DFT results

OsO2 (P42/mnm), +3.6% shear strain between [110] and [001]
functional: DFT-r2SCAN
mean nearest-neighbour distance: 1.947 angstrom
shortest Os–neighbor distance in the first coordination shell: 1.946 angstrom
d$_{max}$ from Os to its first coordination shell: 2.016 angstrom